Simulation summary

According to CHGNet 0.3.0 (machine-learned potential), cubic C3 Hf4 N1 [Pm3̄m] has an atomic volume of 12 Å^3/atom.

According to PBEsol, tetragonal Cs1 Nb2 O7 Tl1 [P4/mmm] (external pressure of 4 GPa) has a DOS within ~0.4 eV of EF of 0.268 states/eV per atom.

At the r²SCAN level, orthorhombic K1 S1 Se1 Ti1 [Pmm2] shows a max. atomic spin moment ms of 0.796 μB.

At the RPBE level, Li3MoI6 [Fm-3m] (at 15 GPa) shows a DOS within ~0.2 eV of EF of 0.536 states/eV per atom.

According to PBEsol, hexagonal Fe2 Y1 [P6₃/mmc] (moments aligned ferromagnetically) has a calculated electronic band gap of 0.0 eV.

According to r2SCAN+SOC, TaW2SiGe5 [Cm] has a DOS within ~0.2 eV of EF of 0.291 states/eV per atom.

At the PET-OMat-S (machine-learned potential) level, zinc-blende cadmium(II) selenide ((111)-plane biaxial strain: -1.5%) (remark: without LO-TO splitting) shows a highest Γ-point phonon frequency of 160 cm⁻¹. In the lab, unstrained CdSe (zincblende, F-43m) shows a zone-centre TO phonon of 169 cm⁻¹ (300 K).

According to PBEsol, rhombohedral Al2 Hf1 O6 Sr1 [R32] has a CBM effective mass of 0.61 m_0.

According to PBEsol, tetragonal ordered Zr₀.₅Ti₀.₅Cu [P4mm] ((001)-plane biaxial strain: +0.5%) has a DOS spin polarization near EF of -0.31 %, a max. atomic spin moment ms of 0.708 μB, an E_strained − E_unstrained of 0.074 meV/atom and an average in-plane normal stress (+ tensile, − compressive) of 0.262 GPa.

At the PBEsol level, orthorhombic Co3 Ni1 Si8 [Cmmm] (uniaxially strained by +2% along [010], zero transverse strain) shows an average nearest-neighbor distance of 2.309 angstrom, a shortest Co–neighbor distance in the first coordination shell of 2.300 angstrom and a distance from Co to its farthest first-shell neighbor of 2.324 angstrom.

At the r²SCAN level, monoclinic Co3 Ni3 S4 Sn4 [Cm] ((001)-plane biaxial strain: -1.6%) shows a calculated electronic band gap of 0.0 eV.

At the PBEsol level, A-type Lu2O3 [P-3m1] shows a directional harmonic mean hole mass ⟨1/mh*⟩⁻¹ of 0.842 m_0.

According to PBEsol, cubic Ir1 Pt1 Si1 [F4̄3m] has an atomic volume of 15 Å^3/atom.

At the MACE-MPA-0 (machine-learned potential) level, GeTe [Ibam] (remark: doubtful: it includes the strain energy of another functional's geometry) shows a formation energy per atom of 0.0 eV per atom. In experiments on GeTe (R3m), the formation enthalpy is -33.5 kJ/mol, or -0.174 eV/atom.

According to GLLB-SC, trigonal Hg1 Mg1 S4 Zn2 [P3m1] ((0001)-plane biaxial strain: +1.2%) has a calculated min. direct gap of 2.008 eV.

At the PBE+U level, rhombohedral silver chromium disulfide [R3m] ((0001)-plane biaxial strain: +2%) shows a magnetic moment of 0.8 Bohr magnetons per atom.

According to AM05, tetragonal Pt5 Si1 Tl1 [P4/mmm] ((001)-plane biaxial strain: +1.5%) has a DOS within ~0.2 eV of EF of 0.529 states/eV per atom.

At the PBEsol level, trigonal Al1 Ga1 In1 P3 [P3m1] ((0001) in-plane biaxial strain of +2%, no out-of-plane cell relaxation) (remark: doubtful) shows a mean high-frequency relative permittivity of 10.41 and an orientationally averaged refractive index in the long-wavelength limit of 3.226.

At the r²SCAN level, trigonal In4 Li5 [P3̄m1] (uniaxially strained by +2.4% along [112̄0], zero transverse strain) (remark: doubtful: the cell may not be fully relaxed) shows an average nearest-neighbor distance of 2.875 angstrom and a shortest In–neighbor distance in the first coordination shell of 2.843 angstrom.

At the LDA level, tetragonal Hf3 Se8 Sn1 [P4̄] (remark: doubtful: it relaxed to a cell whose proportions differ from the given one's by over 8%) shows a formation energy per atom of -0.7 eV per atom.

At the MACE-MPA-0 (machine-learned potential) level, hexagonal Eu1 Tl2 [P6₃/mmc] shows a formation energy per atom of -0.3 eV per atom.

At the PBE level, orthorhombic C3 Pb3 Si2 [Amm2] (remark: without LO-TO splitting) shows a highest Γ-point phonon frequency of 1209 cm⁻¹.

According to r²SCAN, orthorhombic Co1 Fe3 Ni4 Pd4 [Pmm2] ((001)-plane biaxial strain: +1.6%) has a magnetic moment of 1.3 Bohr magnetons per atom.

At the PBE level, ZnInAl [P4mm] shows a DOS within ~0.2 eV of EF of 0.372 states/eV per atom and an average band velocity magnitude at EF of 9.511 10⁵ m/s.